Calculated properties

Compound, Symmetry, Case, Functional, Result
Cu3GeS4, I-42m, (001) surface, r2SCAN+rVV10, WF 5.68 eV
YScMg2, R-3m, -, r2SCAN meta-GGA, cell volume per atom 26.4 A^3/atom